Calculated properties

HSE06 run on fluorite-type barium chloride finished: calculated smallest direct band-gap energy E_g,dir = 6.93 eV
HSE06 run on Sr2SnGeO6 [I4/m, No. 87] finished: calculated smallest direct band-gap energy E_g,dir = 3.06 eV, calculated density = 6.38 g/cm^3, energy above the lowest-energy combination of other phases = 66 meV/atom
HSE06 run on CsCoTi2O6 [Immm] finished: calculated smallest direct band-gap energy E_g,dir = 3.43 eV
HSE06 run on corderoite (Hg3S2Cl2) finished: calculated smallest direct band-gap energy E_g,dir = 3.14 eV [observed: optical gap = 3.2 eV]
HSE06 run on YScS3 [Cmcm, No. 63] finished: calculated smallest direct band-gap energy E_g,dir = 1.79 eV
HSE06 run on Cs2CdZrSe4 [Fddd] finished: calculated smallest direct band-gap energy E_g,dir = 3.32 eV
HSE06 run on CsNaHfF6 [F-43m, No. 216] finished: calculated smallest direct band-gap energy E_g,dir = 9.58 eV
HSE06 run on Sn3Se2Br2 [C2/m, No. 12] finished: calculated smallest direct band-gap energy E_g,dir = 0.98 eV
HSE06 run on digallium triselenide (Ga2Se3) [C222, No. 21] finished: calculated smallest direct band-gap energy E_g,dir = 1.67 eV, calculated density = 5.01 g/cm^3, energy above the lowest-energy combination of other phases = 20 meV/atom [observed: Ga2Se3 (α, sphalerite, F-43m): smallest direct gap = 2.1 eV]
HSE06 run on NaCaBi [Pnma] finished: calculated smallest direct band-gap energy E_g,dir = 0.81 eV
r2SCAN run on CaB2C4 [Amm2, No. 38] finished: calculated smallest direct band-gap energy E_g,dir = 0.15 eV
HSE06 run on Zn4SI6 [F-43m] finished: calculated smallest direct band-gap energy E_g,dir = 3.03 eV, calculated band gap in the presence of spin-orbit coupling = 2.69 eV